According to PBEsol ΔSCF on r2SCAN geometries, an added O atom (bonded to 5 Ti at 2.12 to 2.22 Å; in the electrode's outer plane) at O on N's site (in the electrode's outer plane) in a stack of TiN(001)–monoclinic HfO2(010)–TiN(001) sandwich structure (remark: atoms' shifts narrowly missed their lab check; one small model of the interface; the stack has a lower, rebuilt form; the oxide's binding energies are probably too high) has a core-level O 1s binding energy (from the Fermi level, calibrated to one measured line) of 530.92 eV. At the PBEsol ΔSCF on r2SCAN+rVV10 geometries level, an O atom (bonded to 2 Al and Ni of the surface; one of 3 alike) of reacted O3 (split into 3 × O (on Al and Ni)) on clean NiAl(110) (at a coverage of 1.08/nm²) (remark: its lab check passed, but had no case like this; other products may be lower) shows a core-level O 1s binding energy (from the Fermi level, calibrated to one measured line) of 529.79 eV. At the PBEsol ΔSCF on r2SCAN+rVV10 geometries level, an O atom (bonded to S) of gaseous thionyl chloride (SOCl2) (molecule in vacuo) shows a core-level O 1s binding energy (from the vacuum level, calibrated to one measured line) of 539.20 eV and a core-level O 1s binding-energy shift (relative to O bonded to 2 H in gaseous H2O) of -0.70 eV. At the RPBE ΔSCF on r2SCAN+rVV10 geometries level, an O atom (bonded to H and C, and to Ru of the surface; donating an H bond to O) of intact adsorbed MeOH on Ru(0001)-p(2×2)-O (θ = 1/4, hcp sites) (at a coverage of 0.99/nm²) shows a core-level O 1s binding energy (from the Fermi level, calibrated to one measured line) of 533.23 eV. According to PBEsol ΔSCF on r2SCAN+rVV10 geometries, a surface O atom (bonded to H and 3 Al; donating an H bond to O; 1.3 Å below the surface's top heavy atom; one of 5 alike) of hydroxylated α-Al2O3(1-102) (4.1 terminal OH/nm², 4.1 bridging OH/nm²) has a core-level O 1s binding energy (from the vacuum level, calibrated to one measured line) of 537.20 eV and a core-level O 1s binding-energy shift (relative to the substrate's own line) of 1.33 eV. According to HSE06 ΔSCF on r2SCAN+rVV10 geometries, a surface O atom (bonded to Zr, and to Zr of the adsorbate; accepting an H bond from O; 0.3 Å above the adsorbate-free surface's top heavy atom) beside the adsorbed product of the step O-H* + ZrCp(NMe2)3 → O-Zr(C5H5)(NMe2)2* + HNMe2 on monoclinic ZrO2(-111) hydroxylated to 4.5 bridged OH groups/nm² (at a coverage of 0.75/nm²) (remark: its lab check passed, but had no case like this; the product may have lower forms) has a core-level O 1s binding energy (from the vacuum level of the adsorbate-free surface, calibrated to one measured line) of 534.16 eV and a core-level O 1s binding-energy shift (relative to the substrate's own line) of -0.48 eV. At the PBEsol ΔSCF on r2SCAN+rVV10 geometries level, a surface O atom (bonded to 3 Hf, and to Hf of the adsorbate; 1.1 Å below the adsorbate-free surface's top heavy atom) beside intact adsorbed HfCl4 on monoclinic HfO2(-111) hydroxylated to 2.3 bridged and 2.3 terminal OH groups/nm² (at a coverage of 0.76/nm²) (remark: its lab check passed, but had no case like this; partly dissociated, with a bond stretched by over 18%; at best metastable, as a reacted form is lower; a bond of the surface opens) shows a core-level O 1s binding energy (from the vacuum level of the adsorbate-free surface, calibrated to one measured line) of 535.36 eV and a core-level O 1s binding-energy shift (relative to the substrate's own line) of 0.01 eV. At the r2SCAN ΔSCF on r2SCAN+rVV10 geometries level, an O atom (in OH; bonded to H, and to Si of the surface; accepting an H bond from O) of reacted H2O2 (split into 2 × OH (on Si)) on Si(100)-2×1 surface saturated with H–Si–Si–OH dimers, all oriented the same way within a row (at a coverage of 0.85/nm²) (remark: other products may be lower) shows a core-level O 1s binding energy (from the vacuum level of the adsorbate-free surface, calibrated to one measured line) of 537.26 eV. According to RPBE ΔSCF on r2SCAN+rVV10 geometries, an O atom (bonded to C) of gaseous acetone (molecule in vacuo) has a core-level O 1s binding energy (from the vacuum level, calibrated to one measured line) of 537.75 eV and a core-level O 1s binding-energy shift (relative to O bonded to 2 H in gaseous H2O) of -2.15 eV. At the PBEsol ΔSCF on r2SCAN+rVV10 geometries level, an O atom (in C6H20HfN3O3Zr; bonded to Zr and Hf) of the adsorbed product of the step Zr-O-H* + Hf(NMe2)4 → Zr-O-Hf(NMe2)3* + HNMe2 (earlier: ZrCl4 binds at O-H and loses Cl as HCl, then H2O replaces the grafted group's Cl with OH, releasing HCl (three times)) on (101)-oriented α-cristobalite SiO2 with a single-silanol surface concentration of 4.9 × 10¹⁴ cm⁻² (at a coverage of 0.61/nm²) (remark: its lab check passed, but had no case like this; the product may have lower forms) shows a core-level O 1s binding energy (from the vacuum level of the adsorbate-free surface, calibrated to one measured line) of 535.69 eV and a core-level O 1s binding-energy shift (relative to the substrate's own line) of -2.25 eV. According to RPBE ΔSCF on r2SCAN+rVV10 geometries, an O atom (bonded to Ru, and to 3 Mo of the surface; one of 3 alike) of intact adsorbed RuO4 on clean Mo(110) (at a coverage of 0.89/nm²) (remark: its lab check passed, but had no case like this; partly dissociated, with a bond stretched by over 18%; at best metastable, as a reacted form is lower) has a core-level O 1s binding energy (from the Fermi level, calibrated to one measured line) of 530.92 eV. At the HSE06 ΔSCF on r2SCAN+rVV10 geometries level, an O atom (in C4H8O; bonded to C, and to Si of the surface) of reacted butanal (turned into C4H10NO (with NH2 from the slab, on Si)) on (0001) surface of β-Si3N4 with NH2 and NH coverages of 6.0 and 6.0 nm⁻² (at a coverage of 0.67/nm²) (remark: its lab check passed, but had no case like this; other products may be lower) shows a core-level O 1s binding energy (from the vacuum level of the adsorbate-free surface, calibrated to one measured line) of 535.76 eV. At the r2SCAN ΔSCF on r2SCAN+rVV10 geometries level, an O atom (bonded to 2 O) of intact adsorbed O3 on Si-terminated bare CoSi2(111) surface (outermost trilayer Si-Co-Si) (at a coverage of 0.91/nm²) (remark: its lab check passed, but had no case like this; at best metastable, as a reacted form is lower) shows a core-level O 1s binding energy (from the Fermi level, calibrated to one measured line) of 532.09 eV. At the HSE06 ΔSCF on r2SCAN+rVV10 geometries level, a surface O atom (bonded to 2 Ga, and to Cl of the adsorbate; 0.3 Å below the adsorbate-free surface's top heavy atom) beside intact adsorbed Cl2 on clean amorphous InGaZnO4 (at a coverage of 0.86/nm²) (remark: its lab check passed, but had no case like this; one small patch, and a learned potential made the glass; partly dissociated, with a bond stretched by over 18%; at best metastable, as a reacted form is lower) shows a core-level O 1s binding energy (from the vacuum level of the adsorbate-free surface, calibrated to one measured line) of 537.20 eV and a core-level O 1s binding-energy shift (relative to the substrate's own line) of 1.15 eV. At the PBEsol ΔSCF on HSE06 geometries level, the mean line of the regular O atoms inside the amorphous SiO2 in a stack of SiO2 on the (110) surface of Si0.75Ge0.25 constrained in plane to the silicon lattice (remark: one small model of the interface) shows a core-level O 1s binding energy (from the valence band maximum of Si0.75Ge0.25, calibrated to one measured line) of 532.78 eV. According to r2SCAN ΔSCF, an O atom (bonded to 2 Ti at 1.88 to 2.13 Å and 2 Zr at 2.31 to 2.68 Å; 1.8 Å into the amorphous ZrO2 from the electrode's outer plane) in a stack of TiN(001)/a-ZrO2/TiN(001) stack with 5.2 extra O atoms per nm² (remark: atoms' shifts narrowly missed their lab check; one small model of the interface; the oxide's binding energies are probably too high) has a core-level O 1s binding energy (from the Fermi level, calibrated to one measured line) of 529.34 eV. At the PBEsol ΔSCF on r2SCAN+rVV10 geometries level, a surface O atom (bonded to H, and to Si of the adsorbate; 1.8 Å above the adsorbate-free surface's top heavy atom) beside reacted SiH3Cl (split into ClSi (on Ir and O), 2 × H (on Ir) and OH (with O from the slab, with no bond to the surface)) on Ir(111), with a quarter layer of O in fcc hollows (2×2) (coverage 0.98 per nm²) (remark: its lab check passed, but had no case like this; other products may be lower) shows a core-level O 1s binding energy (from the Fermi level, calibrated to one measured line) of 531.35 eV. According to HSE06 ΔSCF on r2SCAN+rVV10 geometries, an O atom (in C9H21O3Ti; bonded to C and Ti; accepting an H bond from O; one of 3 alike) of the adsorbed product of the step O-H* + Ti(OiPr)4 → O-Ti(OiPr)3* + iPrOH on (001)-oriented anatase TiO2 after surface hydroxylation (4.7 × 10¹⁴ terminal OH groups/cm²) (at a coverage of 0.78/nm²) (remark: its lab check passed, but had no case like this; the real surface's full reconstruction is left out; the product may have lower forms) has a core-level O 1s binding energy (from the vacuum level of the adsorbate-free surface, calibrated to one measured line) of 536.23 eV and a core-level O 1s binding-energy shift (relative to the substrate's own line) of 0.48 eV. At the LAK ΔSCF on r2SCAN geometries level, an O atom (bonded to 3 Hf at 2.04 to 2.16 Å; 4.8 Å into the amorphous HfO2 from the electrode's outer plane) in a stack of a-HfO2 with Pt(111) top and bottom electrodes (remark: atoms' shifts narrowly missed their lab check; one small model of the interface; the stack has a lower, rebuilt form; the oxide's binding energies are probably too high) shows a core-level O 1s binding energy (from the Fermi level, calibrated to one measured line) of 529.91 eV. At the r2SCAN ΔSCF on r2SCAN+rVV10 geometries level, an O atom (bonded to 2 O, and to Al of the surface) of intact adsorbed O3 on clean Al(111) (at a coverage of 0.91/nm²) (remark: its lab check passed, but had no case like this; at best metastable, as a reacted form is lower) shows a core-level O 1s binding energy (from the Fermi level, calibrated to one measured line) of 533.46 eV. At the r2SCAN ΔSCF on r2SCAN+rVV10 geometries level, an O atom (in ClMoO2; bonded to Mo) of the adsorbed product of the step MoO2Cl2 → MoO2Cl* + Cl* on bare wurtzite ZnO(10-10) (coverage 0.75 per nm²) (remark: its lab check passed, but had no case like this; the product may have lower forms; less sure, as electrons probably drifted into a level that the hole pulls down) shows a core-level O 1s binding energy (from the vacuum level of the adsorbate-free surface, calibrated to one measured line) of 536.46 eV, a core-level O 1s binding-energy shift (relative to the substrate's own line) of 0.99 eV and a final-state (screening) part of the O 1s shift (relative to the substrate's own line) of -0.26 eV. According to r2SCAN ΔSCF, an O atom (bonded to 2 Zr at 2.03 to 2.09 Å and 1 Hf at 2.05 Å; 3.8 Å into the orthorhombic Hf0.5Zr0.5O2 from the electrode's outer plane that the polarization points away from) in a stack of TiN(111)/orthorhombic Hf0.5Zr0.5O2/TiN(111) stack with 5.6 additional O atoms per nm² (remark: atoms' shifts narrowly missed their lab check; one small model of the interface; the oxide has a head-to-head domain wall; the oxide's binding energies are probably too high) has a core-level O 1s binding energy (from the Fermi level, calibrated to one measured line) of 531.27 eV. According to RPBE ΔSCF on r2SCAN+rVV10 geometries, an O atom (bonded to C, and to Rh of the surface; accepting an H bond from O) of intact adsorbed hexafluoroacetylacetone (enol) on clean Rh(111) (at a coverage of 1.01/nm²) (remark: its lab check passed, but had no case like this) has a core-level O 1s binding energy (from the Fermi level, calibrated to one measured line) of 530.41 eV. At the PBEsol ΔSCF on r2SCAN+rVV10 geometries level, an O atom (bonded to C, and to Ti of the surface; O-C 1.17 Å, O-surface Ti 2.50 Å) of intact adsorbed tricarbonyl(2,3-dimethylbutadiene)ruthenium on clean TiN(100) (at a coverage of 0.86/nm²) (remark: its lab check passed, but had no case like this) shows a core-level O 1s binding energy (from the Fermi level, calibrated to one measured line) of 533.36 eV. According to r2SCAN ΔSCF on r2SCAN+rVV10 geometries, an O atom (bonded to C and Si; one of 2 alike) of gaseous diethoxy(methyl)silane (SiHMe(OEt)2) (molecule in vacuo) has a core-level O 1s binding energy (from the vacuum level, calibrated to one measured line) of 537.61 eV, a core-level O 1s binding-energy shift (relative to O bonded to 2 H in gaseous H2O) of -2.29 eV, an initial-state part of the O 1s shift (relative to O bonded to 2 H in gaseous H2O) of -0.41 eV and a final-state (screening) part of the O 1s shift (relative to O bonded to 2 H in gaseous H2O) of -1.88 eV.